First-principles data

ωB97M-V/SMD//B3LYP-D4 with no outer waters gives WO3F(OH)²⁻ (aq) (distorted trigonal bipyramidal, singlet) a W-F bond order (Wiberg) of 0.35, a Wiberg bond order, W–oxo (minimum) of 1.40, a largest W=O Wiberg bond index of 1.43 and a Wiberg bond order of the W–hydroxide bond of 0.63.